First-principles data

With r2SCAN+D3(BJ), we obtain for trippkeite (copper(II) metaarsenite) (+1.5% equibiaxial strain in (110), other strain components zero) (remark: doubtful) an electron effective mass m* of 3.96 m0.

Calculations on NbCdI4 in C2/m (+0.75% shear strain between [001] and [010]) with LDA yield a DOS within ~0.2 eV of EF of 0.671 states/eV per atom, an E_strain of 0.114 meV/atom and a shear stress of 0.160 GPa.

Calculations on PtPd2NiGe4 in Pm with MS2 (remark: doubtful: it includes the strain energy of another functional's geometry) yield a formation enthalpy of -0.48 eV per atom.

Calculations on B₈AsP₃Sb₄ in C2 with SOGGA11 (remark: doubtful: it includes the strain energy of another functional's geometry) yield a formation enthalpy of 0.05 eV per atom.

With HSE06, we obtain for Ge₂HgS₂Te in P3̄m1 (remark: doubtful) a computed bandgap energy of 0.42 eV.

With PET-OMAD-S (machine-learned potential), we obtain for titanium in R3̄m (-0.8% strain applied along the [11̄00] axis) an E_strain of 0.188 meV/atom and a uniaxial stress σ (positive in tension) of -0.390 GPa.

Calculations on C₁₀H₁₀Br₄N₂Zn in P2₁/c with r2SCAN+D3(BJ)-ATM (remark: doubtful) yield a harmonic mean of the directional hole effective masses of 9.226 m0.

With PBEsol, we obtain for K2ZrCu2S4 in C2/m a V/N of 20.1 A^3/atom.

With PBEsol, we obtain for copper(I) tetrathiophosphate in I4̄2m a shear modulus (VRH average) of 36.46 GPa, a Young's modulus (Voigt–Reuss–Hill average) of 96.81 GPa, an elastic stiffness coefficient c11 of 125.3 GPa, an elastic stiffness coefficient c12 of 75.98 GPa and an elastic stiffness coefficient c13 of 79.19 GPa.

Calculations on HfTiZr₂O₂ in P1 with MACE-MPA-0 (machine-learned potential) yield a V/N of 15.0 A^3/atom.

Calculations on C12Cl8N4S2 in C2/m (at 3 GPa) with HSE06+D3 yield a lattice parameter a of 9.665 Å, a b-axis length of 6.268 Å, a unit-cell edge length c of 12.80 Å, a density ρ of 2.347 g cm⁻³, an average distance from each atom to its closest neighbor of 1.481 Å and a min. N–1NN distance of 1.297 Å.

Calculations on Ga₃Al₂PSb₄ in R3m (-3.6% strain along the [112̄0] axis, no transverse cell relaxation) with MACE-MPA-0 (machine-learned potential) yield an E_strain of 11.27 meV/atom and a uniaxial stress σ (positive in tension) of -3.640 GPa.